DFT results

SrPbTe2 in R-3m, No. 166, neutral vacant Te site, Te-rich
functional: r²SCAN+rVV10
ΔEf: 3.30 eV

CaMg2Mn2(CN2)5 in P-1, No. 2
functional: r²SCAN+rVV10
formation enthalpy: -0.66 eV atom⁻¹